Simulation summary

## bare Ru(0001) surface, band of the torsion of CH3 bonded to three Ru (mixed with the rock of CH3 bonded to three Ru; 3 modes per cell) at the reacting site after the step AlMe2* → AlMe* + Me* (earlier: AlMe3 monomer dissociates at its bond to Me), 1.0 nm² cell
rev-vdW-DF2 results
remark: such values missed their lab check in r2SCAN+rVV10; one Me had left the Al atom beforehand, which the equation doesn't show; the product may have lower forms
harmonic wavenumber (intensity-weighted mean): 466 cm-1